First-principles data

SevenNet-0+D3(BJ) (machine-learned potential) predicts that ZnMgCl<sub>4</sub> [P2/m] has a wavenumber of the lowest-lying optical phonon at the Brillouin zone centre (negative if imaginary) of 87.81 cm⁻¹.